DFT results

ZnGaInO4 (space group P2/m, no. 10), substitutional Tc impurity at the Ga site, Ga and Zn ordered in rows, charge +3, spin 1/2, about Cs symmetry, nucleus: Tc with 5 O at 1.76 to 2.11 Å, part of the defect and with the most spin by PBEsol on HSE06 geometries (remark: transition-metal guests' couplings missed their lab check; the orbital term is left out, and may be large) → axial ⁹⁹Tc hyperfine coupling b (A∥ = a + 2b) -116 MHz